Calculated properties

pristine Cu(111), full inhibitor layer of diethyl sulfide (bound by Et2S → C4H9S* + ½ H2), A = 1.48 nm², θ = 2.7 molecules nm⁻²
functional: r2SCAN+rVV10
remark: the full layer is unfavourable at 200 °C and 100 Pa
mean d_C-Cu at the adsorbate-surface interface: 2.01 Å
mean d_S-Cu at the adsorbate-surface interface: 2.37 Å
average Bader charge on each molecule's largest adsorbed fragment: -0.33 e
difference in cell dipole moment, inhibited minus uninhibited surface (positive if its positive end points outward): 1.51 e Å